Calculated properties

Calculations on Pd3Ga2B (Pmm2) with PET-OMat-S (machine-learned potential) yield a bulk elastic modulus of 140 GPa.